First-principles data

NbSe4 (P4/mcc, #124); PBEsol; mean atomic volume: 22 Å³ per atom